formula & symmetry & method & compression modulus [GPa] \\
\hline
Sc2V2O7 & Fd-3m & r2SCAN+U & 223 \\